First-principles data

interstitially dissolved oxygen at the asymmetric 22° boundary between (10 $\bar{9}$ $\bar{1}$ 7) and (5 $\bar{1}$1 6 7) facing planes in hcp ruthenium, rank 2 among 136 sites, lowest MLIP energy first, solute density 0.84 nm⁻² by r²SCAN -> shortest O-Ru distance 1.97 Å, Bader charge of the O solute -1.00 e, Voronoi volume of the O solute 11.6 Å³